First-principles data

## V5Ni (space group P2/m, #10)
PBEsol+DMFT results
highest long-lived on-site d-electron moment in the paramagnetic (PM) phase: 0.447 μ_B
largest instantaneous d-shell magnetic moment: 1.965 μ_B
quasiparticle mass renormalisation: 1.375

## TiGe3C4 (space group R3m, #160)
PBEsol+DMFT results
highest long-lived on-site d-electron moment in the paramagnetic (PM) phase: 0.000 μ_B
largest instantaneous d-shell magnetic moment: 1.454 μ_B

## LaMoNAs (space group P4/nmm, #129)
PBEsol+DMFT results
highest long-lived on-site d-electron moment in the paramagnetic (PM) phase: 0.273 μ_B
largest instantaneous d-shell magnetic moment: 1.735 μ_B
quasiparticle mass renormalisation: 1.238

## Ni3In2Se2 shandite, at 16 GPa
PBEsol+DMFT results
highest long-lived on-site d-electron moment in the paramagnetic (PM) phase: 0.054 μ_B
largest instantaneous d-shell magnetic moment: 0.963 μ_B
quasiparticle mass renormalisation: 1.222

## Zr3NbSi2C2 (space group P3m1, #156)
PBEsol+DMFT results
highest long-lived on-site d-electron moment in the paramagnetic (PM) phase: 0.134 μ_B
largest instantaneous d-shell magnetic moment: 1.696 μ_B
quasiparticle mass renormalisation: 1.034

## ilmenite-type NaNbO3
PBEsol+DMFT results
highest long-lived on-site d-electron moment in the paramagnetic (PM) phase: 0.000 μ_B
largest instantaneous d-shell magnetic moment: 1.362 μ_B

## VPSe (space group Immm), on the lattice of NbPSe
PBEsol+DMFT results
highest long-lived on-site d-electron moment in the paramagnetic (PM) phase: 0.426 μ_B
largest instantaneous d-shell magnetic moment: 1.899 μ_B
quasiparticle mass renormalisation: 1.372

## Fe2Co3Ni (space group P4mm, #99)
PBEsol+DMFT results
highest long-lived on-site d-electron moment in the paramagnetic (PM) phase: 1.997 μ_B
largest instantaneous d-shell magnetic moment: 2.491 μ_B

## rhombohedral Ni3C
PBEsol+DMFT results
highest long-lived on-site d-electron moment in the paramagnetic (PM) phase: 0.057 μ_B
largest instantaneous d-shell magnetic moment: 1.051 μ_B
quasiparticle mass renormalisation: 1.353

## Hf2RuN3 (space group I4/mmm, #139)
PBEsol+DMFT results
highest long-lived on-site d-electron moment in the paramagnetic (PM) phase: 0.109 μ_B
largest instantaneous d-shell magnetic moment: 1.321 μ_B
quasiparticle mass renormalisation: 1.134

## LaRhAs (space group I41md)
PBEsol+DMFT results
highest long-lived on-site d-electron moment in the paramagnetic (PM) phase: 0.075 μ_B
largest instantaneous d-shell magnetic moment: 1.175 μ_B
quasiparticle mass renormalisation: 1.069

## TiMoGe2 (space group Imm2, #44)
PBEsol+DMFT results
highest long-lived on-site d-electron moment in the paramagnetic (PM) phase: 0.141 μ_B
largest instantaneous d-shell magnetic moment: 1.762 μ_B
quasiparticle mass renormalisation: 1.133

## Hf3Co (space group P4/mmm, #123)
PBEsol+DMFT results
highest long-lived on-site d-electron moment in the paramagnetic (PM) phase: 0.415 μ_B
largest instantaneous d-shell magnetic moment: 1.475 μ_B
quasiparticle mass renormalisation: 1.278

## PdAu (space group C2/m)
PBEsol+DMFT results
highest long-lived on-site d-electron moment in the paramagnetic (PM) phase: 0.033 μ_B
largest instantaneous d-shell magnetic moment: 0.640 μ_B
quasiparticle mass renormalisation: 1.056

## IrCoGe4 (space group P4/mmm, #123)
PBEsol+DMFT results
highest long-lived on-site d-electron moment in the paramagnetic (PM) phase: 0.067 μ_B
largest instantaneous d-shell magnetic moment: 1.334 μ_B
quasiparticle mass renormalisation: 1.100

## Fe4BiAs (space group Imma)
PBEsol+DMFT results
highest long-lived on-site d-electron moment in the paramagnetic (PM) phase: 2.520 μ_B
largest instantaneous d-shell magnetic moment: 2.726 μ_B

## TiTa2C3 (space group Immm, #71)
PBEsol+DMFT results
highest long-lived on-site d-electron moment in the paramagnetic (PM) phase: 0.046 μ_B
largest instantaneous d-shell magnetic moment: 1.507 μ_B
quasiparticle mass renormalisation: 1.033

## MnFeZn2 (space group Fm-3m)
PBEsol+DMFT results
highest long-lived on-site d-electron moment in the paramagnetic (PM) phase: 3.159 μ_B
largest instantaneous d-shell magnetic moment: 3.353 μ_B

## Ti2IrSi2 (space group Immm)
PBEsol+DMFT results
highest long-lived on-site d-electron moment in the paramagnetic (PM) phase: 0.160 μ_B
largest instantaneous d-shell magnetic moment: 1.638 μ_B
quasiparticle mass renormalisation: 1.139

## rhombohedral perovskite LaCuO3, under biaxial strain of -1.5% in the (10-10) plane
PBEsol+DMFT results
highest long-lived on-site d-electron moment in the paramagnetic (PM) phase: 0.106 μ_B
largest instantaneous d-shell magnetic moment: 0.940 μ_B
quasiparticle mass renormalisation: 1.310

## Co2PdNi2 (space group C2/m)
PBEsol+DMFT results
highest long-lived on-site d-electron moment in the paramagnetic (PM) phase: 1.338 μ_B
largest instantaneous d-shell magnetic moment: 1.781 μ_B
quasiparticle mass renormalisation: 3.157

## TiPtZn (space group P4mm)
PBEsol+DMFT results
highest long-lived on-site d-electron moment in the paramagnetic (PM) phase: 0.409 μ_B
largest instantaneous d-shell magnetic moment: 1.699 μ_B
quasiparticle mass renormalisation: 1.319

## B19 TiPt (space group Pmma, #51), under biaxial strain of +1% in the (001) plane
PBEsol+DMFT results
highest long-lived on-site d-electron moment in the paramagnetic (PM) phase: 0.240 μ_B
largest instantaneous d-shell magnetic moment: 1.616 μ_B
quasiparticle mass renormalisation: 1.215

## TaRuAs (space group F-43m)
PBEsol+DMFT results
highest long-lived on-site d-electron moment in the paramagnetic (PM) phase: 0.000 μ_B
largest instantaneous d-shell magnetic moment: 1.452 μ_B

## MnP-type VS, under biaxial strain of -0.5% in the (001) plane
PBEsol+DMFT results
highest long-lived on-site d-electron moment in the paramagnetic (PM) phase: 0.376 μ_B
largest instantaneous d-shell magnetic moment: 1.876 μ_B
quasiparticle mass renormalisation: 1.458

## TiRhCuPb (space group F-43m, #216)
PBEsol+DMFT results
highest long-lived on-site d-electron moment in the paramagnetic (PM) phase: 0.121 μ_B
largest instantaneous d-shell magnetic moment: 1.620 μ_B
quasiparticle mass renormalisation: 1.168

## Ni3S (space group Cmcm, #63), under biaxial strain of +4.5% in the (001) plane
PBEsol+DMFT results
highest long-lived on-site d-electron moment in the paramagnetic (PM) phase: 0.270 μ_B
largest instantaneous d-shell magnetic moment: 1.014 μ_B
quasiparticle mass renormalisation: 1.965

## Mn3Pt2 (space group P4/mmm, #123), +1% axial strain in the [100] direction
PBEsol+DMFT results
remark: not the ground state
highest long-lived on-site d-electron moment in the paramagnetic (PM) phase: 3.876 μ_B
largest instantaneous d-shell magnetic moment: 3.989 μ_B

## AlB2-type CrB2 (space group P6/mmm, #191)
PBEsol+DMFT results
highest long-lived on-site d-electron moment in the paramagnetic (PM) phase: 1.052 μ_B
largest instantaneous d-shell magnetic moment: 2.144 μ_B
quasiparticle mass renormalisation: 2.564

## NbAl2C2 (space group R-3m, #166)
PBEsol+DMFT results
highest long-lived on-site d-electron moment in the paramagnetic (PM) phase: 0.067 μ_B
largest instantaneous d-shell magnetic moment: 1.659 μ_B
quasiparticle mass renormalisation: 1.046

## Ti2VSi2 (space group P4/mbm, #127)
PBEsol+DMFT results
highest long-lived on-site d-electron moment in the paramagnetic (PM) phase: 0.301 μ_B
largest instantaneous d-shell magnetic moment: 1.943 μ_B
quasiparticle mass renormalisation: 1.263

## gamma′-Ni3Al (space group Pm-3m), +2% uniaxial strain along [001], other dimensions held
PBEsol+DMFT results
highest long-lived on-site d-electron moment in the paramagnetic (PM) phase: 0.159 μ_B
largest instantaneous d-shell magnetic moment: 1.004 μ_B
quasiparticle mass renormalisation: 1.688